First-principles data

Calculations on a Zn–Fe defect pair (Zn_Si–Fe_i) in diamond cubic elemental silicon (space group Fd-3m) (charge -1, spin 3/2, about C3v symmetry, nucleus: Si with 3 Si at 2.34 to 2.37 Å, 1 Zn at 2.42 Å and 1 Fe at 2.65 Å, 2.65 Å from the atom with the most spin, mean of 3 alike) with HSE06 yield a spin-up minus spin-down electron count in the atom's Voronoi cell of 0.017 electrons, a s-projected spin magnetization within the atom's PAW sphere of 0.004 electrons, an integrated p spin density inside the atomic PAW sphere of 0.005 electrons and a d contribution to the site's PAW-sphere spin magnetisation of 0.001 electrons. Calculations on As at the Hf position (As_Hf) in monoclinic hafnium dioxide (space group P21/c) (net magnetization 0 μB (q = +1), 1 μB (q = 0)) with DD-r2SCAN + one-dimensional multiphonon theory with HSE06 coupling (remark: one charge is never the lowest (negative U); the host also self-traps holes; such values missed their lab check badly, and real capture can be far faster) yield a direct MPE hole capture cross section at 300 K (initial charge 0) of 1.9e-19 cm².